1. Bi₂ZnO₄ (P4₂/mbc): r²SCAN number of electrons in occupied 6s states per Bi atom 1.6, normalized first moment of the occupied Bi 6s projected density of states about the VBM -8.45 eV, number of electrons in occupied 6p states per Bi atom 1.5, normalized first moment of the occupied Bi 6p projected density of states about the VBM -3.31 eV, number of electrons in occupied 3d states per Zn atom 9.9, normalized first moment of the occupied Zn 3d projected density of states about the VBM -4.04 eV
2. IrPTe (Pbca): r²SCAN number of electrons in occupied 5p states per Te atom 4.0, normalized first moment of the occupied Te 5p projected density of states about the VBM -3.98 eV
3. Pd₅TlSe (P4/mmm): r²SCAN number of electrons in occupied 4d states per Pd atom 9.3, DOS-weighted average of E − EF over occupied Pd 4d states -2.92 eV, number of electrons in occupied 6s states per Tl atom 1.3, DOS-weighted average of E − EF over occupied Tl 6s states -7.37 eV, number of electrons in occupied 6p states per Tl atom 1.9, DOS-weighted average of E − EF over occupied Tl 6p states -3.79 eV
4. TiFeSn (Pnma): r²SCAN number of electrons in occupied 3d states per Ti atom 3.0, DOS-weighted average of E − EF over occupied Ti 3d states -1.87 eV, number of electrons in occupied 3d states per Fe atom 6.8, DOS-weighted average of E − EF over occupied Fe 3d states -2.87 eV, number of electrons in occupied 5s states per Sn atom 1.4, DOS-weighted average of E − EF over occupied Sn 5s states -8.56 eV
5. Y4AlS3 (Cmmm): r²SCAN number of electrons in occupied 4d states per Y atom 2.1, number of electrons in occupied 3p states per Al atom 2.4, DOS-weighted average of E − EF over occupied Al 3p states -1.28 eV, number of electrons in occupied 3p states per S atom 4.7, DOS-weighted average of E − EF over occupied S 3p states -5.11 eV
6. Cs₃TlCd₂Br₈ (P3̄m1): r²SCAN+rVV10 number of electrons in occupied 5p states per Cs atom 6.0, normalized first moment of the occupied Cs 5p projected density of states about the VBM -7.41 eV, number of electrons in occupied 6s states per Tl atom 1.9, normalized first moment of the occupied Tl 6s projected density of states about the VBM -3.37 eV, number of electrons in occupied 6p states per Tl atom 0.9, number of electrons in occupied 4d states per Cd atom 10
7. Ti₂AsSe₂ (R3̄m): r²SCAN+rVV10 number of electrons in occupied 4p states per Se atom 4.4, DOS-weighted average of E − EF over occupied Se 4p states -3.21 eV
8. SrAg₂Zn (Cmcm): r²SCAN number of electrons in occupied 4d states per Ag atom 9.9, DOS-weighted average of E − EF over occupied Ag 4d states -5.02 eV, number of electrons in occupied 3d states per Zn atom 10, DOS-weighted average of E − EF over occupied Zn 3d states -7.54 eV